First-principles data

- Mn<sub>2</sub>CoO<sub>6</sub>, Fe-for-Mn substitution in a sheet, 1/8 substitution: r2SCAN substitution energy 1.93 eV
- ilmenite NiTiO3 (R-3), N substituting for O, 1 in 24: PBEsol (remark: not the ground state) substitution energy 3.66 eV